At the HSE level, BaTiB2O6 [Pmn21] shows a calculated E_g^dir of 5.47 eV. According to HSE, K2NiF4-type F4K2Mg has a calculated E_g^dir of 8.91 eV. At the GGA-PBEsol level, Li2O6TiW [R3, no. 146] shows a calculated E_g^dir of 2.99 eV and a calculated energy gap including spin-orbit interaction of 2.86 eV. At the HSE level, AgAsO5Ti [Pna21, no. 33] shows a calculated E_g^dir of 4.13 eV. According to HSE, pseudo-scheelite CsO4Re has a calculated E_g^dir of 5.99 eV and a calculated energy gap including spin-orbit interaction of 5.98 eV. According to HSE, CaGaLaO4 [Cmc21, no. 36] has a calculated E_g^dir of 5.43 eV. According to HSE, Bi3CaKMg3 [P-6, no. 174] has a calculated E_g^dir of 0.27 eV. According to HSE, NaO4Re [I41/a, no. 88] has a calculated E_g^dir of 5.14 eV. At the HSE level, B2H6Mg [R-3, no. 148] shows a calculated E_g^dir of 5.94 eV. According to optB86b-vdW, Bi2Sn2PoTe4 [P-3m1] has a calculated E_g^dir of 0.23 eV. At the HSE06+D3 level, Br14Pb5Sr3Te [Imm2, no. 44] shows a calculated E_g^dir of 2.90 eV and a crystal density of 6.17 g/cm³. At the HSE level, Cr(SH)S [R3m] shows a calculated E_g^dir of 3.23 eV. At the r²SCAN level, CN2Zn [R-3m, no. 166] shows a calculated E_g^dir of 3.77 eV. According to HSE, Ca4Cu2IP3 [P-3m1, no. 164] has a calculated E_g^dir of 1.47 eV. According to HSE, MoO3·2H2O [P21, no. 4] has a calculated E_g^dir of 3.40 eV. At the r²SCAN+rVV10 level, K3Tl3As2 [R32] shows a calculated E_g^dir of 1.18 eV. According to HSE, Pb2BeTeO6 [Fm-3m] has a calculated E_g^dir of 3.22 eV. According to rev-vdW-DF2, AlBr4Li [Cmcm, no. 63] has a calculated E_g^dir of 3.76 eV. According to HSE, RbCuZnI6 [P2] has a calculated E_g^dir of 1.66 eV. According to HSE, F12P2Pb [P-4m2, no. 115] has a calculated E_g^dir of 8.26 eV. According to HSE, CsF4I2Tl [R-3m, no. 166] has a calculated E_g^dir of 3.74 eV. At the HSE level, BaNNbO2 [P4mm, no. 99] shows a calculated E_g^dir of 2.80 eV. According to r²SCAN, CsF5Hf [C2/m, no. 12] has a calculated E_g^dir of 7.45 eV. According to HSE, defect chalcopyrite HgGa2Se4 [I-4] has a calculated E_g^dir of 1.90 eV. Measurements on HgGa2Se4 (I-4) find a smallest direct gap of 1.95 eV (thiogallate, 300 K, optical). According to HSE, NaO6ScTi2 [Pmn21, no. 31] has a calculated E_g^dir of 4.24 eV, a crystal density of 4.18 g/cm³ and an energy relative to competing phases of 36 meV per atom. At the HSE level, AuPSi [R3m, no. 160] shows a calculated E_g^dir of 1.65 eV, a crystal density of 6.95 g/cm³ and an energy relative to competing phases of -105 meV per atom. According to r²SCAN+rVV10, BiCsO2 [Pma2, no. 28] has a calculated E_g^dir of 2.24 eV. At the r²SCAN level, Hg2O8Pt3 [P63/mmc, no. 194] shows a calculated E_g^dir of 0.48 eV. At the HSE level, BrI2Rb2Tl [P-3m1, no. 164] shows a calculated E_g^dir of 4.24 eV. At the HSE level, Cu3InCl6 [P31m] shows a calculated E_g^dir of 2.01 eV. According to HSE, CuCl [I4/m] has a calculated E_g^dir of 3.89 eV. Experiment gives CuCl (F-43m) a band gap of 3.4 eV. According to r²SCAN+rVV10, BaHNSr [R3m, no. 160] has a calculated E_g^dir of 2.00 eV.